Simulation summary

amorphous SiO$_{2}$ with a surface OH density of 4.1 nm⁻², band of the bend of OH bonded to Si (the higher in wavenumber of 2 such; 2 modes per cell) at the reacting site before the step O-H* + O-MoCl4* → (O)2MoCl3* + HCl (earlier: MoCl5 binds at O-H and loses Cl as HCl), 1.5 nm² cell; r2SCAN+rVV10 (remark: not checked against measurements; one small patch, and a learned potential made the glass); IR band intensity per simulation cell (electric field along the surface normal): 25 km/mol